Computed values

Within HSE06 on r²SCAN geometries, an In atom (bonded to 4 O; to 5 O without the defect; 2.45 Å from the defect) at an O vacancy (charge 0; the missing O was bonded to 2 In and 1 Ga; nearest metals In at 2.4 Å, In at 2.5 Å, Ga at 3.1 Å, Ga at 3.4 Å and In at 3.5 Å) in reduced-density amorphous InGaZnO4 (ρ = 5.24 g cm⁻³) (remark: such values missed their lab check, which had only other elements; a learned potential made the glass) is found to have an indium-115 quadrupolar coupling C_Q of 354 MHz.